tetragonal Sr2ThSi4O12 (space group P4/nbm, #125), (111) face | DFT-r2SCAN | surface formation energy: 1.39 J m-2
rhombohedral Zr2Cd3 (space group R-3m, #166), (0001) face | DFT-PBEsol | surface formation energy: 0.98 J m-2
trigonal AuBe7Si (space group P-3m1, #164), (0001) face, terminated at a different atomic plane | DFT-r2SCAN | surface formation energy: 0.37 J m-2
cubic inverse perovskite Ca3SiO, (210) face | DFT-r2SCAN | surface formation energy: 1.13 J m-2